DFT results

When LaRhSiH (P4/nmm) is calculated with PBEsol, the ξ_clean is 1310 nm, the λ × mean-squared phonon energy is 703 meV², the intrinsic London penetration depth is 70 nm and the Allen–Dynes logarithmic average frequency is 21.6 meV.
When WH (P63/mmc) is calculated with PBEsol, the ξ_clean is 1007 nm, the λ × mean-squared phonon energy is 827 meV², the intrinsic London penetration depth is 46 nm and the Allen–Dynes logarithmic average frequency is 22.0 meV.